{"formula": "AlSb", "sg": "F-43m", "case": "substitutional C on the Al site at the (111) intrinsic stacking fault, defect charge of +1", "xc": "HSE06 on r2SCAN geometries (VASP)", "remark": "not checked against measurements; uncertain by about 0.005 eV from the potential step across the fault", "segregation energy (on the site nearest the fault plane, negative if bound, from the side of the polar fault on which the guest's energy is lower) [eV]": 0.007, "segregation energy (on the lowest site near the fault, negative if bound, from the side of the polar fault on which the guest's energy is lower) [eV]": -0.020}
{"formula": "GaN", "sg": "P6₃mc", "case": "N-site O at the (11-20) prism-plane stacking fault, 1/2[1-101] translation, in the +1 charge state", "xc": "HSE06 on r2SCAN geometries", "remark": "not checked against measurements", "segregation energy (on the site nearest the fault plane, negative if bound) [eV]": -0.326}
{"formula": "Sn substituting for one Rh atom at a depth of 1.2 Å in Rh(110)", "xc": "rev-vdW-DF2", "remark": "this method missed its lab check on pure metals; reference state: run without spin, though it may be magnetic", "segregation energy (from the like site 5.2 Å deep, negative if this site is favored) [eV]": -0.66}
{"formula": "Cu", "sg": "Fm-3m", "case": "substitutional Pd on the Cu site at the maximum of the generalized stacking fault energy (GSFE) curve for 1/6[11-2] slip on the (111) plane", "xc": "RPBE on r2SCAN geometries", "remark": "not checked against measurements", "segregation energy (on the site nearest the fault plane, negative if bound) [eV]": -0.023}
{"formula": "GaAs", "sg": "F-43m", "case": "Al on Ga's site at the coherent twin boundary on (111), a rotation twin, charge 0", "xc": "HSE06 on r2SCAN geometries (VASP)", "remark": "not checked against measurements", "segregation energy (on the site nearest the fault plane, negative if bound) [eV]": -0.001, "segregation energy (on the lowest site near the fault, negative if bound) [eV]": -0.009}
{"formula": "WSi2", "sg": "I4/mmm", "case": "Se on Si's site at the stacking fault on (110), with a shift of 1/4[1-11]", "xc": "RPBE on r2SCAN geometries", "remark": "not checked against measurements", "segregation energy (on the site nearest the fault plane, negative if bound) [eV]": 0.408, "segregation energy (on the lowest site near the fault, negative if bound) [eV]": 0.045}
{"formula": "Ru", "sg": "P6₃/mmc", "case": "substitutional Ti on the Ru site at the maximum of the generalized stacking fault energy (GSFE) curve for 1/3[-12-10] slip on the (10-10) plane", "xc": "PBEsol on r2SCAN geometries", "remark": "not checked against measurements; the reference site may not be converged", "segregation energy (on the site nearest the fault plane, negative if bound) [eV]": -0.462}
{"formula": "RuAl", "sg": "Pm-3m", "case": "substitutional Ga on the Al sublattice at an anti-phase boundary on (112), 1/2[11-1] translation, with the structure then moved off ideal parallel to the fault plane", "xc": "RPBE on r2SCAN geometries", "remark": "not checked against measurements", "segregation energy (on the site nearest the fault plane, negative if bound) [eV]": -0.127}
{"formula": "Mo", "sg": "Im-3m", "case": "substitutional Pd on the Mo site at the maximum of the generalized stacking fault energy (GSFE) curve for 1/2[1-11] slip on the (110) plane", "xc": "RPBE on r2SCAN geometries", "remark": "not checked against measurements", "segregation energy (on the site nearest the fault plane, negative if bound) [eV]": -0.855}
{"formula": "Ge", "sg": "Fd-3m", "case": "interstitial palladium at a coherent (111) twin boundary, defect charge of 0", "xc": "HSE06 on r2SCAN geometries (VASP)", "remark": "not checked against measurements; the reference site may not be converged", "segregation energy (on the lowest site in the fault, negative if bound) [eV]": -0.088}
{"formula": "GaP", "sg": "F-43m", "case": "arsenic on a phosphorus site at a coherent twin boundary (CTB) on (111), rotational twin, charge state 0", "xc": "r2SCAN (VASP)", "remark": "not checked against measurements", "segregation energy (on the site nearest the fault plane, negative if bound) [eV]": -0.010}
{"formula": "SiC", "sg": "P63mc", "case": "C on Si's site at the triple Shockley stacking fault (5,3) on (0001), 4H polytype, Zhdanov numbers counted towards the Si face, charge 0", "xc": "r2SCAN (VASP)", "remark": "not checked against measurements", "segregation energy (on the site nearest the fault plane, negative if bound, from the bulk's cubic site) [eV]": 0.016, "segregation energy (on the lowest site near the fault, negative if bound, from the bulk's cubic site) [eV]": -0.009}